crystal  symmetry  system  functional  remark  result
Ga3AlP3Sb  R3m  -  HSE06 hybrid DFT  doubtful: it includes the strain energy of another functional's geometry  formation energy -0.39 eV per atom
Au3Sn6BiSb2  C2/m  -0.75% uniaxial strain along [001]  r2SCAN meta-GGA  -  longest distance from Sn to its first shell of neighbours 3.145 Å
HfTiCN  Pmn21  -  r2SCAN+D3(BJ)  -  volume 11.4 Å³ per atom
Ti6AlSb2  P-62m  on the lattice of Ti6SnSb2  DFT (PBEsol)  doubtful  resistivity from phonons at 300 K (in the basal plane) 147.4 μΩ cm; resistivity from phonons at 300 K (along c) 34.53 μΩ cm; electron-phonon coupling constant λ 0.193; electrons' mean free path at 300 K 5.129 nm